Pd5Mg4Sc (P4/mmm) by r2SCAN → ε1 at 633 nm -9.3, Im(ε) at 633 nm 11
AlGa2Pd4La (R-3m) by r2SCAN → ε1 at 633 nm -9.9, Im(ε) at 633 nm 8.9
Ca2IrZn7 (P-4m2) by r2SCAN → ε1 at 633 nm -13, Im(ε) at 633 nm 12
Pt2RuLa3 (P4/mmm) by r2SCAN → ε1 at 633 nm 3.5, Im(ε) at 633 nm 23
Cu2MgCa5 (Immm) by r2SCAN → ε1 at 633 nm -11, Im(ε) at 633 nm 6.9
Ca2Sc2Si2O (I4/mmm) by r2SCAN → ε1 at 633 nm 6.0, Im(ε) at 633 nm 11
Al3La3Si2 (Cmcm) by r2SCAN → ε1 at 633 nm 1.1, Im(ε) at 633 nm 17
Y6SbSe5 (C2/m) by r2SCAN+rVV10 → ε1 at 633 nm -2.4, Im(ε) at 633 nm 2.3
Pd6In2H (Fm-3m) by r2SCAN → ε1 at 633 nm -13, Im(ε) at 633 nm 30
SnGa3In12 (Pmmm) by r2SCAN → ε1 at 633 nm -44, Im(ε) at 633 nm 19
Sn2ZnTm (P4/nmm) by r2SCAN → ε1 at 633 nm 4.8, Im(ε) at 633 nm 25
Al2AuPtZr2 (P-6m2) by r2SCAN → ε1 at 633 nm 5.2, Im(ε) at 633 nm 23
RhHf2As (P21/m) by r2SCAN → ε1 at 633 nm 5.5, Im(ε) at 633 nm 16
Cu3PtSc4 (P4/mmm) by r2SCAN → ε1 at 633 nm -3.8, Im(ε) at 633 nm 7.4
W14TaTi (Cmmm) by r2SCAN → ε1 at 633 nm -1.6, Im(ε) at 633 nm 25
SnAuNd (P63/mmc) by r2SCAN → ε1 at 633 nm -3.3, Im(ε) at 633 nm 16
Pd2Y3Ge4 (C2/m) by r2SCAN → ε1 at 633 nm 4.6, Im(ε) at 633 nm 18
Sr2PdAu3Al4 (P-4m2) by r2SCAN → ε1 at 633 nm -9.8, Im(ε) at 633 nm 15
Pd6NiTa2 (P42/mnm) by r2SCAN → ε1 at 633 nm 7.2, Im(ε) at 633 nm 27
GaPd6Sb (P4/mmm) by r2SCAN → ε1 at 633 nm -5.0, Im(ε) at 633 nm 38
Ir2Ti6N (C2/m) by r2SCAN → ε1 at 633 nm 3.8, Im(ε) at 633 nm 20
ZnCoGe (P4/nmm) by r2SCAN → ε1 at 633 nm 2.2, Im(ε) at 633 nm 13
CuIrRhHf (Pmmm) by r2SCAN → ε1 at 633 nm 16, Im(ε) at 633 nm 32
RhCuCa2N2 (Pmmm) by r2SCAN → ε1 at 633 nm 2.9, Im(ε) at 633 nm 4.3
Ni2Hf2Sc (P4/mbm) by r2SCAN → ε1 at 633 nm -6.7, Im(ε) at 633 nm 18
Pt6TiSb (P4/mmm) by r2SCAN → ε1 at 633 nm 13, Im(ε) at 633 nm 33
ZnRhRuNb (F-43m) by r2SCAN → ε1 at 633 nm 17, Im(ε) at 633 nm 29
Cu3PdBa2Sb4 (P-4m2) by r2SCAN → ε1 at 633 nm 2.0, Im(ε) at 633 nm 6.4
Zn4Ir2La3 (C2/m) by r2SCAN → ε1 at 633 nm -3.6, Im(ε) at 633 nm 14
AlPd6Zr (P4/mmm) by r2SCAN → ε1 at 633 nm 9.0, Im(ε) at 633 nm 33
Ga3ZnCa3 (C2/m) by r2SCAN → ε1 at 633 nm -5.3, Im(ε) at 633 nm 18
GaRhNiHf (F-43m) by r2SCAN → ε1 at 633 nm 4.7, Im(ε) at 633 nm 12